Simulation summary

CdCs<sub>2</sub>GeS<sub>4</sub> (space group I-4) | LDA (remark: doubtful: it includes the strain energy of another functional's geometry) | enthalpy of formation: -0.93 eV/atom
Pt<sub>3</sub>RuSr<sub>2</sub>Ge<sub>4</sub> (space group P-4m2), neutral platinum interstitial, 30-site supercell | rev-vdW-DF2 | D(E) averaged from about 0.4 eV below to about 0.4 eV above E<sub>F</sub>: 0.402 states/eV per atom
Cd<sub>2</sub>Cs<sub>2</sub>SPo<sub>2</sub> (space group C2/m), (010) surface, 9.4 Å thick film | HISS (remark: doubtful: it includes the strain energy of another functional's geometry) | surface energy per unit area: 0.26 J m⁻²
Ni<sub>3</sub>Fr<sub>2</sub>Te<sub>4</sub> (space group Fmmm) | PBEsol | polycrystalline shear modulus in the Voigt-Reuss-Hill approximation: 9.48 GPa | Young's modulus (Voigt–Reuss–Hill average): 24.31 GPa | Poisson's ratio (Voigt–Reuss–Hill average): 0.282 | polycrystalline longitudinal elastic wave velocity v<sub>l</sub>: 2.156 km s⁻¹ | transverse acoustic velocity v<sub>T</sub> in polycrystalline form: 1.188 km s⁻¹
Ag<sub>3</sub>IrY<sub>4</sub> (space group P4/mmm), (110) surface, 7.4 Å thick film | r2SCAN+rVV10 | D(E) averaged from about 0.2 eV below to about 0.2 eV above E<sub>F</sub>: 0.754 states/eV per atom
MgAsP (space group Pna21) | WC | theoretical energy gap: 1.16 eV
Ir<sub>4</sub>FeRu (space group Pmmm), neutral vacant iridium site (next to 1 Fe, 7 Ir and 4 Ru), relative to the pure elements, supercell of 36 atoms | PBEsol | energy of formation: 2.53 eV
Ca2MgO3 (space group Immm) | MACE-MPA-0 (machine-learned potential) | volume per atom: 12.7 Å³ per atom
Ru<sub>2</sub>TaTi<sub>3</sub> (space group P4/mmm) | PBEsol+DMFT | largest lasting magnetic moment of any d shell in the paramagnetic regime: 0.117 μ_B | maximum equal-time d-shell moment: 1.590 μ_B
BiFeBa<sub>2</sub>O<sub>6</sub> (space group Fm-3m), (110) surface, 5.8 Å thick film | HSE06 (remark: not the ground state) | ionization potential: 6.40 eV
FeCs<sub>3</sub>Br<sub>5</sub> (space group I4/mcm) | B1WC | theoretical energy gap between occupied and unoccupied states: 2.655 eV | largest on-site spin moment: 3.524 μ_B
AlCu<sub>3</sub>Pt<sub>4</sub> (space group C2/m), (100) surface, 7.9 Å thick film | PBEsol | E<sub>vac</sub> − E<sub>F</sub>: 5.14 eV
Sc5Sn3 (space group P63/mcm), neutral Sn vacancy, 32-atom cell, Sn-rich | r2SCAN | energy of formation: 3.58 eV
delafossite YCuO2 (space group R-3m), In substituting for Cu, 1 in 13 | HSE06 | theoretical widest band gap in the vicinity of the Fermi level: 2.081 eV | theoretical energy gap between occupied and unoccupied states: 2.081 eV [measured: undoped YCuO2 (phase not stated): optical gap = 3.5 eV]
AuBa<sub>2</sub>P (space group R3m), (11-20) surface, 4.6 Å thick film | r2SCAN | surface energy per unit area: 0.53 J m⁻²
AuCo<sub>2</sub>Se<sub>4</sub> (space group I4<sub>1</sub>/amd), neutral boron interstitial, relative to the pure elements, supercell of 28 atoms | AM05 (remark: doubtful: it includes the strain energy of another functional's geometry) | energy of formation: 1.21 eV
wurtzite aluminum phosphide, (11-20) surface, 7.7 Å thick film | r2SCAN | ionization potential: 6.12 eV
InAg<sub>2</sub>Zr (space group P4mm), (110) surface, 4.5 Å thick film | HSE06 | theoretical energy gap: 0.00 eV
Li2UN2 (space group P-3m1), (11-20) surface, 3.4 Å film | r2SCAN | magnetization M: 0.40 μ_B/atom
RuIr5 (space group Cmmm), (100) surface, 3.8 Å film | r2SCAN+SOC | theoretical energy gap: 0.00 eV
PtRu<sub>2</sub>Nb (space group P4/mmm), molybdenum at the niobium position, site fraction 1/8 | r2SCAN+rVV10 | energy of substitution: 1.00 eV
Ni<sub>3</sub>Pd<sub>4</sub>Co (space group P3m1) | PBEsol | transverse acoustic velocity v<sub>T</sub> in polycrystalline form: 2.602 km s⁻¹ | Debye temperature derived from elastic moduli: 373.1 K
TaZrHf<sub>2</sub>S<sub>8</sub> (space group C2/m), freestanding sheet, 1-layer-thick film | r2SCAN+D3(BJ)-ATM | enthalpy of formation: -1.63 eV/atom
BaSrGeAs2 (space group P21) | mBEEF (remark: doubtful: it includes the strain energy of another functional's geometry) | enthalpy of formation: -1.00 eV/atom
Na5HCl4 (space group I4/mmm), (100) surface, 7.8 Å film | TPSS | CBM depth below vacuum: 1.61 eV
Cu<sub>5</sub>PtNi<sub>5</sub>W (space group Cm) | r2SCAN | average bond length from Pt to its 12 closest atoms: 2.598 Å | average bond length from Ni to its 12 closest atoms: 2.544 Å
AlPdCoSc (space group F-43m) | r2SCAN | unit-cell edge length a: 6.204 Å
Sc2AlSi2 (space group P4/mbm) | HSE12 | D(E) averaged from about 0.4 eV below to about 0.4 eV above E<sub>F</sub>: 0.257 states/eV per atom
Co2Ni3Cu2 (space group I4mm), neutral Cu vacancy (next to 8 Cu and 4 Ni), 35-atom cell, from the pure elements | r2SCAN | energy of formation: 1.29 eV
CsHSe (space group R3m), (11-20) surface, 11.2 Å film | HSE06 | theoretical energy gap: 3.66 eV
1T-TiTe2 (space group P-3m1), Ge substituting for Ti, 1 in 9 | BEEF-vdW | D(E) averaged from about 0.4 eV below to about 0.4 eV above E<sub>F</sub>: 0.524 states/eV per atom
Cu<sub>2</sub>NiRu (space group R3m), (11-20) surface, 7.7 Å thick film | SOGGA | E<sub>vac</sub> − E<sub>F</sub>: 4.46 eV